Calculated properties

r²SCAN predicts that Sn$_{2}$Cu$_{2}$Pd [P$\bar{6}$m2, hexagonal] has a lattice parameter along the a axis of 4.437 Å, a c-axis length of 5.273 Å, a theoretical density of 8.697 g cm⁻³ and an average nearest-neighbour interatomic distance of 2.563 Å.
GGA-PBEsol gives AuPtSr$_{2}$ [P4/mmm, tetragonal] an E$_{f}$ of -0.7 eV per atom.
MVS gives TiSiN$_{2}$O [Cc, monoclinic] (remark: doubtful) a hole effective mass m$_{h}$* harmonically averaged over directions of 2.600 m₀.
SevenNet-0 (machine-learned potential) gives SnInSb [P3m1, trigonal] (uniaxial [0001] strain of -0.75%) a frequency of the lowest Γ-point optical mode (negative values denote imaginary frequencies) of 63.43 cm-1.
r²SCAN gives Al$_{7}$InN$_{5}$As$_{2}$P [Pm, monoclinic] an E$_{f}$ of -0.7 eV per atom.
MS1 predicts that InGa2BP4 [Cm] has an average volume per atom of 19 Å3/atom.
GW (G0W0@HSE06) predicts that Al$_{7}$P$_{2}$As$_{2}$Sb$_{3}$ [I$\bar{4}$m2, tetragonal] has a calculated E$_{gap}$ of 1.7 eV.
DFT-LDA gives RhMnTiSi [F$\bar{4}$3m, cubic] (remark: doubtful: the gap is so narrow that the bands may be inverted) a hole effective mass m$_{h}$* harmonically averaged over directions of 0.302 m₀.
GGA-PBEsol predicts that Zr2Mo2C3Si [Imm2] has a near-Fermi-level density of states (DOS, window half-width ≈ 0.2 eV) of 0.521 states/eV per atom.
MACE-MPA-0 (machine-learned potential) gives InGa$_{2}$Al$_{3}$As$_{4}$BiSb [Cm, monoclinic] a polycrystalline shear wave velocity of 2.214 km/s and a Debye temperature from elastic wave velocities of 245.1 K.
GFN1-xTB (tight binding) gives Ga$_{5}$InAs$_{6}$ [P31m, trigonal] (uniaxial [11$\bar{2}$0] strain of +3%) an average volume per atom of 24 Å3/atom.
HSE gives bismuth oxytelluride (Bi$_{2}$O$_{2}$Te) [I4/mmm, tetragonal] a calculated lowest direct band-gap energy E$_{dir}$ of 1.674 eV.